According to WC, Li2HgI4 in I-42m, #121 (under 0.5 GPa) has an average volume per atom of 33.0 Å^3/atom.